Computed values

* Sc2AlP3 in C222: TASK calculated band gap 2.44 eV
* MnFe2Ni in P4mm: PBEsol (remark: doubtful) bulk modulus 141 GPa
* MgAs2O6 in P-31m, (11-20) surface, film 7.2 angstroms in thickness: HSE06 calculated smallest direct gap 3.889 eV
* Pt5P2 in C2/c, (001) surface, film 3.7 angstroms in thickness: r2SCAN (remark: doubtful) work function 5.00 eV
* NiAg8In5 in Pm, v_In (q = 0) defect (site 5 of 5), 28 atoms per supercell, pure elements as reference: BEEF-vdW (remark: doubtful: it includes the strain energy of another functional's geometry) formation energy 0.18 eV
* In3GeO6 in Cmc21: HSE06 density of states within about 0.4 eV of the Fermi level 0.093 states/eV per atom
* La4Te7 in Cmm2, Br_Te defect (5-fold site), site fraction 1/21: HSE06 (remark: doubtful) substitution energy -0.22 eV
* Cu2GeS3 in Imm2, (100) surface, film 3.7 angstroms in thickness: N12 (remark: doubtful: it includes the strain energy of another functional's geometry) surface energy 0.22 J/m2
* SrGa4O7 in C2/c, Sc_Ga defect (site 2 of 2), site fraction 1/8: r2SCAN substitution energy -3.53 eV
* CaRuFeSi2 in I-4m2, v_Si (q = 0) defect, 25 atoms per supercell, pure elements as reference: r²SCAN+rVV10 (remark: doubtful: it includes the strain energy of another functional's geometry) formation energy 2.26 eV
* WIr7 in Fm-3m, v_Ir (q = 0) defect (next to 10 Ir and 2 W), 32-atom cell, Ir-rich growth conditions: OFR2 (remark: doubtful: it includes the strain energy of another functional's geometry) formation energy 2.54 eV
* LaAuS2 in Pmma, (001) surface, film 17.3 angstroms in thickness: HISS calculated band gap 1.43 eV
* PbTiO3 in C2/m, (010) surface, 3.8 Å film: LDA calculated band gap 2.81 eV
* Cd3Zn4O7 in Cm, Y_Zn defect (site 4 of 4), site fraction 1/8: HSE06 calculated widest gap near the Fermi level 1.453 eV, calculated gap between filled and empty levels 0.000 eV
* Sr2CdGe2OS6 in P-421m: PBEsol mean electronic relative permittivity 5.046, long-wavelength refractive index (mean over directions) 2.246, birefringence (extraordinary less ordinary index) 0.121
* Ga4NPAs2 in I-42m: r2SCAN elastic constant C44 74.31 GPa, Poisson's ratio (Hill average) 0.243, Vickers hardness (empirical estimate) 8.826 GPa, longitudinal speed of sound in a polycrystal 5.737 km/s, transverse speed of sound in a polycrystal 3.341 km/s, elastic Debye temperature 415.1 K
* Co2Ni3Cu in P4/mmm: MS0 magnetic moment 0.95 μB/atom
* Ni7Zn3 in C2/m, Al substituting for Ni (site 2 of 4), 14.3% Al: PBEsol density of states within about 0.4 eV of the Fermi level 0.878 states/eV per atom, net spin moment of the cell 0.000 μB, largest spin moment on one atom 0.000 μB
* Sc5Pd4Al, film, in (101) orientation,, approx. thickness: 10 Å, orientation: {510} (parent cubic basis): HSE06 work function 3.71 eV
* Zr10Ga3Bi3 in P-62m, v_Ga (q = 0) defect, 32 atoms/cell: r2SCAN density of states within about 0.4 eV of the Fermi level 0.704 states/eV per atom
* Ca3Pd4Al4 in I-42m, v_Al (q = 0) defect, 33 atoms per supercell, pure elements as reference: SCAN+rVV10 (remark: doubtful: it includes the strain energy of another functional's geometry) formation energy 2.19 eV
* Co3NiIn12 in Amm2: r2SCAN mean distance from Ni to its 9 nearest neighbours 2.700 Å
* KLa2TaO6 in R3, Mo_Ta defect, site fraction 1/4: optB88-vdW net spin moment of the cell 1 μB, largest spin moment on one atom 0.638 μB
* Sc2GeTe in P63/mmc, Sb_Ge defect, site fraction 1/8: r2SCAN substitution energy -0.43 eV